{"compound": "GeSi7", "space_group": "Pm", "system": "+1.2% uniaxial strain along [001]", "method": "PET-MAD-S 1.6 (machine-learned potential)", "lowest optical phonon at the zone centre (negative if imaginary) [cm⁻¹]": 96.82}
{"compound": "Hf1 Si4 Ti1 Zr2", "space_group": "Pm", "method": "PET-OMat-S (machine-learned potential)", "bulk modulus [GPa]": 142}